initially bare Si(100), with buckled dimers (p(2×2)), then modified (added H: 3.4 per nm²), recoil ejection of SiH from the surface, kick along the outward normal to the group SiH as a whole, which has 3 Si-Si bonds to the surface and whose Si lies 1.39 Å below the highest atom, 1.18 nm² cell at 0 K, one trajectory after a recoil of 9.649 eV / r2SCAN molecular dynamics / local moment μ(SiH) (within atomic spheres, t = 76.25 fs): 0.20 μB / local moment μ(SiH) (within atomic spheres, t = 94.46 fs): 0.22 μB / local moment μ(SiH) (within atomic spheres, t = 115.8 fs): 0.24 μB
Si0.5Ge0.5(100)-(2×1):H surface with one H bonded to each dimer atom, recoil ejection of SiH from the surface, kick 25° from the outward normal at a random open azimuth to the group SiH as a whole, which has 3 Si-Ge bonds to the surface and whose Si lies 1.47 Å below the highest atom, 1.22 nm² cell at 0 K, one trajectory after a recoil of 8.095 eV / r2SCAN molecular dynamics / local moment μ(SiH) (within atomic spheres, t = 8.74 fs): 0.00 μB / local moment μ(SiH) (within atomic spheres, t = 16.92 fs): 0.00 μB / local moment μ(SiH) (within atomic spheres, t = 29.1 fs): 0.00 μB / local moment μ(SiH) (within atomic spheres, t = 45.59 fs): 0.00 μB / local moment μ(SiH) (within atomic spheres, t = 68.07 fs): 0.18 μB / local moment μ(SiH) (within atomic spheres, t = 100.56 fs): 0.25 μB